Calculated properties

r²SCAN with spin–orbit coupling run on LiCa2C3H (space group P4/mbm, tetragonal) finished: valence spin splitting = 0.00 meV, valence spin splitting coefficient α = 0.00 eV Å, conduction spin splitting = 0.00 meV, conduction spin splitting coefficient α = 0.00 eV Å
r²SCAN with spin–orbit coupling run on lanthanum orthotellurate (space group P21/c, monoclinic) finished: valence spin splitting = 0.00 meV, valence spin splitting coefficient α = 0.00 eV Å, conduction spin splitting = 0.00 meV, conduction spin splitting coefficient α = 0.00 eV Å
r²SCAN with spin–orbit coupling run on Ba3Sb2P (space group P-62m) finished: valence spin splitting = 0.00 meV, valence spin splitting coefficient α = 0.06 eV Å, conduction spin splitting = 0.00 meV
r²SCAN with spin–orbit coupling run on CsPbI2Br (space group I4/mcm, tetragonal) finished: valence spin splitting = 0.00 meV, valence spin splitting coefficient α = 0.00 eV Å, conduction split off energy = 1.57 eV, conduction spin splitting = 0.00 meV, conduction spin splitting coefficient α = 0.00 eV Å
r²SCAN with spin–orbit coupling run on C6H6N4O3Pb (space group P21/c, monoclinic) finished: valence spin splitting = 0.00 meV, valence spin splitting coefficient α = 0.00 eV Å, conduction spin splitting = 0.00 meV, conduction spin splitting coefficient α = 0.00 eV Å
r²SCAN with spin–orbit coupling run on K2SnAs2Se6 (space group P-3, trigonal) finished: valence spin splitting = 0.00 meV, valence spin splitting coefficient α = 0.00 eV Å, conduction spin splitting = 0.00 meV, conduction spin splitting coefficient α = 0.00 eV Å
r²SCAN with spin–orbit coupling run on Ba3Ir(CN)3 (space group P63/m, hexagonal) finished: valence spin splitting = 0.00 meV, valence spin splitting coefficient α = 0.00 eV Å, conduction spin splitting = 0.00 meV, conduction spin splitting coefficient α = 0.00 eV Å
r²SCAN with spin–orbit coupling run on TlYP2Se6 (space group P21, monoclinic) finished: valence spin splitting = 20 meV, valence spin splitting coefficient α = 0.28 eV Å, conduction spin splitting = 0.00 meV, conduction spin splitting coefficient α = 0.10 eV Å
r²SCAN with spin–orbit coupling run on Si2PoSe3 (space group Cm, monoclinic) finished: valence spin splitting = 87 meV, conduction spin splitting = 3 meV, conduction spin splitting coefficient α = 0.12 eV Å
r²SCAN with spin–orbit coupling run on ordered Rb1.5K0.5AgAs (space group Pm, monoclinic) finished: valence spin splitting = 6 meV, conduction spin splitting = 0.00 meV, conduction spin splitting coefficient α = 0.12 eV Å
r²SCAN with spin–orbit coupling run on PbN2S2 (space group P212121, orthorhombic) finished: valence spin splitting = 22 meV, conduction spin splitting = 11 meV, conduction spin splitting coefficient α = 0.16 eV Å
r²SCAN with spin–orbit coupling run on ZnZrNb2O8 (space group P2, monoclinic) finished: valence spin splitting = 2 meV, conduction spin splitting = 6 meV, conduction spin splitting coefficient α = 0.05 eV Å
r²SCAN with spin–orbit coupling run on C13H13NO3S (space group P-1) finished: valence spin splitting = 0.00 meV, valence spin splitting coefficient α = 0.00 eV Å, conduction spin splitting = 0.00 meV, conduction spin splitting coefficient α = 0.00 eV Å
r²SCAN with spin–orbit coupling run on LiScIn2Cl6 (space group Fm-3m) finished: valence spin splitting = 0.00 meV, valence spin splitting coefficient α = 0.00 eV Å, conduction split off energy = 0.006 eV, conduction spin splitting = 0.00 meV, conduction spin splitting coefficient α = 0.00 eV Å
r²SCAN with spin–orbit coupling run on SrBi2HfO6 (space group R3) finished: valence spin splitting = 24 meV, conduction spin splitting = 600 meV
r²SCAN with spin–orbit coupling run on strontium dioxide (space group Pnma, orthorhombic) finished: valence spin splitting = 0.00 meV, valence spin splitting coefficient α = 0.00 eV Å, conduction spin splitting = 0.00 meV, conduction spin splitting coefficient α = 0.00 eV Å
r²SCAN with spin–orbit coupling run on Na4BiInO6 (space group C2, monoclinic) finished: valence spin splitting = 9 meV, conduction spin splitting = 0.00 meV
r²SCAN with spin–orbit coupling run on La2SnI8 (space group C2/m, monoclinic) finished: valence spin splitting = 0.00 meV, valence spin splitting coefficient α = 0.00 eV Å, conduction spin splitting = 0.00 meV, conduction spin splitting coefficient α = 0.00 eV Å
r²SCAN with spin–orbit coupling run on NaLiGa2Cl8 (space group I-4m2) finished: valence spin splitting = 0.00 meV, conduction spin splitting = 0.00 meV
r²SCAN with spin–orbit coupling run on Ag2SnTe2Se (space group Cmc21, orthorhombic) finished: valence spin splitting = 120 meV, valence spin splitting coefficient α = 2.6 eV Å, conduction spin splitting = 63 meV, conduction spin splitting coefficient α = 2.0 eV Å
r²SCAN with spin–orbit coupling run on Tl2WCl8 (space group C2/m) finished: valence spin splitting = 0.00 meV, valence spin splitting coefficient α = 0.00 eV Å, conduction spin splitting = 0.00 meV, conduction spin splitting coefficient α = 0.00 eV Å
r²SCAN with spin–orbit coupling run on C6H8O4 (space group P1, triclinic) finished: valence spin splitting = 0.00 meV, conduction spin splitting = 0.00 meV
r²SCAN with spin–orbit coupling run on CaSn2S5 (space group P-1, triclinic) finished: valence spin splitting = 0.00 meV, valence spin splitting coefficient α = 0.00 eV Å, conduction spin splitting = 0.00 meV, conduction spin splitting coefficient α = 0.00 eV Å
r²SCAN with spin–orbit coupling run on BaAg2GeSe2S2 (space group C2, monoclinic) finished: valence spin splitting = 0.00 meV, conduction spin splitting = 0.00 meV, conduction spin splitting coefficient α = 0.06 eV Å